{"formula": "NiSn", "sg": "No. 11", "case": "on the lattice of CuSn", "xc": "hybrid DFT (HSE06)", "lowest optical phonon at the zone centre (negative if imaginary) [cm⁻¹]": -37.24}
{"formula": "Ba2La2NaAgS6", "sg": "No. 38", "xc": "hybrid DFT (HSE06)", "density [g/cm³]": 4.505, "mean distance to the nearest neighbour [Å]": 2.718, "lattice constant a [Å]": 10.85, "lattice constant b [Å]": 4.298, "lattice constant c [Å]": 13.85, "mean distance from Ag to its 4 nearest neighbours [Å]": 2.562}
{"formula": "Sr4AsBiO", "sg": "No. 107", "case": "on the lattice of Sr4PBiO", "xc": "DFT (PBEsol)", "remark": "without LO-TO splitting", "top optical phonon [cm-1]": 317}
{"formula": "Rh2PdAuNi4Ge4", "sg": "No. 107", "case": "+0.8% biaxial strain in the (001) plane", "xc": "r2SCAN+SOC", "calculated band gap [eV]": 0.0}